Computed values

compound  space group  theory  result
CaLaFeSnO6  Pc  r2SCAN+U, with HSE06's ε∞  highest optical phonon frequency for q → 0 including the nonanalytic term 693 1/cm
Pd3Bi2S2  I213, no. 199  DFT-r2SCAN  heat of formation -0.39 eV/atom